We ran r²SCAN on KHgInF6 (P-31c) and found that its electron effective mass m* is 0.73 m0.

When Y2Rh5AlB2 (P4/mbm, no. 127) is calculated with r²SCAN, the reflectance at a wavelength of 450 nm is 45 %, the reflectance at a wavelength of 550 nm is 48 %, the reflectance at a wavelength of 633 nm is 48 % and the reflectance at a wavelength of 650 nm is 48 %.

We ran r²SCAN on L21 Au2ZrIn and found that its average partial charge on gold by Bader partitioning is -1.13 e, its average partial charge on zirconium by Bader partitioning is 1.74 e and its average partial charge on indium by Bader partitioning is 0.52 e.

When C2H9Cl2NNiO4 (P21, no. 4) is calculated with r2SCAN+U+rVV10, the me* at 18° from [101] is 18 m0 and the electron effective mass along b is 23 m0.

When HfCuAgZn (F-43m, no. 216) is calculated with r²SCAN, the spectral position of the reflectivity minimum is 450 nm and the reflectivity at the dip wavelength is 36 %.

When KMnBr2Cl (P4/mmm, no. 123) is calculated with HSE, the calculated electronic band gap is 4.61 eV.

When SrNiRhAl5 (Imm2, no. 44) is calculated with r²SCAN, the PDOS(EF) of strontium 4d orbitals per eV per atom of Sr is 0.36, the PDOS(EF) of nickel 3d orbitals per eV per atom of Ni is 0.35, the PDOS(EF) of rhodium 4d orbitals per eV per atom of Rh is 0.40 and the PDOS(EF) of aluminum 3p orbitals per eV per atom of Al is 0.33.

We ran r²SCAN on YTaRu2 (Fm-3m, no. 225) and found that its spectral position of the reflectivity minimum is 410 nm and its reflectivity at the dip wavelength is 47 %.

We ran r²SCAN on Gd3Co3Ga (Cmcm, no. 63) and found that its modulus of rigidity is 21.9 GPa, its Young modulus is 59.9 GPa, its Poisson's ratio (μ) is 0.37, its ρ_calc is 8.64 g/cm^3, its bulk modulus (K) is 74.1 GPa and its universal anisotropy index A^U is 0.60.

When PbHgMnCl6 (P-31c, no. 163) is calculated with r2SCAN+U+rVV10, the mh* (ab plane) is 2.0 m0 and the effective hole mass along the crystallographic c axis is 1.7 m0.

When HfNiZn11 (C2/m, no. 12) is calculated with r²SCAN, the Ni–Zn nearest-neighbor distance is 2.47 angstrom, the nearest-neighbour Zn–Zn distance is 2.49 angstrom and the Hf–Zn nearest-neighbor distance is 2.99 angstrom.

We ran r²SCAN on ThBe13 (Fm-3c, no. 226) and found that its bulk elastic modulus is 119 GPa.

When BiSb2 (Cm) is calculated with r2SCAN+rVV10, the nearest-neighbour Sb–Sb distance is 2.90 angstrom and the Bi–Sb nearest-neighbor distance is 2.99 angstrom.

We ran r²SCAN on Sc6NiBi2 (P-62m, no. 189) and found that its worst-axis resistivity scaling figure of merit ρ0 × λ is 53.5 ×10⁻¹⁶ Ω m² and its spin polarization of the current is 65 %.

When Hf2GaN (R-3m, no. 166) is calculated with r²SCAN, the occupation n_5d per Hf atom is 2.8, the occupied Hf 5d band centre relative to EF is -3.45 eV, the occupation n_4s per Ga atom is 1.1, the occupied Ga 4s band centre relative to EF is -6.85 eV, the occupation n_4p per Ga atom is 2.2 and the occupied Ga 4p band centre relative to EF is -3.16 eV.

When SrPbMnCl6 (P-31c, no. 163) is calculated with HSE, the calculated minimum direct band gap is 4.68 eV and the calculated band gap including spin-orbit coupling is 3.81 eV.